Computed values

formula & case & theory & remark & result \\
\hline
reaction Al(hfac)(CH3)* → Al(hfac)* + CH3* on Al/Cu-terminated θ-CuAl2(101) & hfac: hexafluoroacetylacetonate & RPBE//rev-vdW-DF2 & - & energy barrier for the surface reaction from the adsorbed initial state 0.83 eV \\
the reaction Ru(tmm)(CO)3* → Ru(CO)3* + tmm* on Ru(10-15) precovered with 2.4 tmm per nm² & 1.69 nm² cell, tmm: trimethylenemethane & optB88-vdW//rev-vdW-DF2 & the same calculation in rev-vdW-DF2 missed its lab check on clean surfaces' barriers; a ligand is bound by another atom than usual; the barrier may be far too high, as the path may not begin at the reactant's lowest pose & energy barrier for the surface reaction from the adsorbed initial state 0.78 eV \\
reaction SiOCH3* → CH3O* + Si* on Si-terminated ZrSi2(021) (axes c < a < b) & - & RPBE//rev-vdW-DF2 & - & energy barrier for the surface reaction from the adsorbed initial state 1.40 eV \\
surface reaction CO$_2$(a) → CO(a) + O(a) on Ir(111) at a pre-existing CO coverage of 3.9 nm⁻² & A = 1.03 nm² & optB88-vdW//rev-vdW-DF2 & the same calculation in rev-vdW-DF2 missed its lab check on clean surfaces' barriers & energy barrier for the surface reaction from the adsorbed initial state 0.84 eV; E$_{TS}$ − E(separately adsorbed products) 1.29 eV; TS energy vs. gas-phase reactant 0.58 eV; coverage-induced shift of the transition-state energy from its clean-surface value, both relative to the gas phase 0.25 eV \\
dissociation of adsorbed CH$_3$CH$_2$I into adsorbed C$_2$H$_5$ and I on the Rh(111) surface precovered with 1.9 MeCp ligands per nm² & A = 1.57 nm² & r2SCAN+rVV10//rev-vdW-DF2 & the same calculation in rev-vdW-DF2 missed its lab check on clean surfaces' barriers; the slab's lower magnetic state isn't used & energy barrier for the surface reaction from the adsorbed initial state 0.37 eV; E$_{TS}$ − E(separately adsorbed products) 1.82 eV \\
decomposition of surface-bound MoCl$_4$ to surface-bound MoCl$_3$ and Cl on Mo(321) with 5.4 coadsorbed Si atoms per nm² & A = 1.11 nm² & rev-vdW-DF2 & this method missed its lab check on clean surfaces' barriers; it may split as it lands & energy barrier for the surface reaction from the adsorbed initial state 0.05 eV \\
Si$_2$H$_6$* → SiH$_3$SiH$_2$* + H* over Si-terminated tetragonal MoSi$_2$(112) in the presence of 1.8 C$_6$H$_6$ per nm² & A = 1.65 nm² & rev-vdW-DF2 & this method missed its lab check on clean surfaces' barriers; DFT didn't follow the whole path & energy barrier for the surface reaction from the adsorbed initial state 0.37 eV; TS energy vs. gas-phase reactant -0.15 eV \\
the reaction Al(CH3)3* → Al(CH3)2* + CH3* on Al/Rh-terminated RhAl(110) precovered with 15.8 Al per nm² & 1.01 nm² cell & r2SCAN+rVV10//rev-vdW-DF2 & the same calculation in rev-vdW-DF2 missed its lab check on clean surfaces' barriers; the surface itself rearranges & energy barrier for the surface reaction from the adsorbed initial state 0.11 eV; E$_{TS}$ − E(separately adsorbed products) 0.21 eV; TS energy vs. gas-phase reactant -1.05 eV \\
the reaction Al(C2H5)2(acac)* → Al(C2H5)(acac)* + C2H5* on Al/Cu-terminated η2-CuAl(001) (axes b < c < a) & acac: acetylacetonate & rev-vdW-DF2 & this method missed its lab check; the saddle has no imaginary mode on a rigid slab & energy barrier for the surface reaction from the adsorbed initial state 0.52 eV; TS energy vs. gas-phase reactant -1.77 eV \\
RuF5* dissociating into RuF4* and F* on Ru/Si-terminated RuSi (CsCl type) (110) precovered with 3.1 N(CH3)2 per square nanometre & slab cell with a surface area of 0.97 nm² & r2SCAN+rVV10//rev-vdW-DF2 & the same calculation in rev-vdW-DF2 missed its lab check on clean surfaces' barriers; an adsorbed state may be short-lived; the saddle has no imaginary mode on a rigid slab & energy barrier for the surface reaction from the adsorbed initial state 0.11 eV \\
the reaction Al(CH3)2F* → Al(CH3)2* + F* on Al-terminated NiAl(100) & - & RPBE//rev-vdW-DF2 & - & energy barrier for the surface reaction from the adsorbed initial state 0.36 eV; TS energy vs. gas-phase reactant -0.80 eV \\
H$_2$(ads) → 2 H(ads) on Al-terminated RuAl(100), Al precoverage 14.9 nm⁻² & A = 1.07 nm² & r2SCAN+rVV10//rev-vdW-DF2 & the same calculation in rev-vdW-DF2 missed its lab check on clean surfaces' barriers; the layer is metastable & energy barrier for the surface reaction from the adsorbed initial state 0.48 eV; E$_{TS}$ − E(separately adsorbed products) 1.00 eV; TS energy vs. gas-phase reactant 0.42 eV; coverage-induced shift of the transition-state energy from its clean-surface value, both relative to the gas phase -0.38 eV \\
cleavage of SiH$_2$Cl$_2$* into SiHCl$_2$* + H* on a Mo$_3$Si(110) slab terminated by Si and pre-covered by 3.7 PF$_3$ per nm² & A = 1.35 nm² & r2SCAN+rVV10//rev-vdW-DF2 & the same calculation in rev-vdW-DF2 missed its lab check on clean surfaces' barriers; the layer rearranges into a higher form than its reference, and a lower one may exist; an adsorbed state may be short-lived & energy barrier for the surface reaction from the adsorbed initial state 0.15 eV \\
reaction CO2* → CO* + O* on Ni-terminated δ-Ni2Si(100) (axes b < a < c) precovered with 5.7 CO per nm² & A = 1.05 nm² & optB88-vdW//rev-vdW-DF2 & the same calculation in rev-vdW-DF2 missed its lab check on clean surfaces' barriers; the layer rearranges into a higher form than its reference, and a lower one may exist & energy barrier for the surface reaction from the adsorbed initial state 0.72 eV; E$_{TS}$ − E(separately adsorbed products) 1.42 eV; TS energy vs. gas-phase reactant 0.37 eV \\
Co(CH$_3$C(O)CC(CH$_3$)O)* dissociating to Co* + CH$_3$C(O)CC(CH$_3$)O* on CoSi$_2$(110) terminated by both Co and Si & - & RPBE//rev-vdW-DF2 & the barrier may be too low, as DFT didn't follow the whole path & energy barrier for the surface reaction from the adsorbed initial state 0.15 eV \\
HI* → H* + I* on mixed Ni/Si-terminated NiSi(111), I-precovered at 6.0 per nm² & A = 1.16 nm² & rev-vdW-DF2 & this method missed its lab check on clean surfaces' barriers; an adsorbed state may be short-lived & energy barrier for the surface reaction from the adsorbed initial state 0.72 eV \\